Computed values

Cs₂GeSe₃ (space group C2/m, monoclinic), neutral Se vacancy defect (site 3 of 3), 36-atom simulation cell; HSE; mean outward shift of the defect site's first shell of neighbours -0.285 Å; largest shift of a host atom 0.469 Å